Computed values

Crystal  System  Functional  Remark  Energy change on co-adsorbing the two unreacted molecules (negative means bound) [eV]  Relative energy of the separated products (separated reactants = 0) [eV]  Reaction energy E_rxn (separated reactants to separated products, best of the sites sampled) [eV]  Relative energy of the adsorbed product state (separated reactants = 0) [eV]
(101) surface of α-cristobalite SiO2 with a single-silanol density of 4.9 nm⁻²  etch step (*O)3SiF + HF(g) + H2O(g) → (*O)2SiF2 + *OH + H2O(g) (HF breaking the Si-O back bond, with H2O as the proton's relay; biaxially strained by -4%), periodic slab with a lateral area of 1.50 nm²  RPBE//r2SCAN+rVV10  not checked against measurements  -0.67  0.62  -0.11  0.61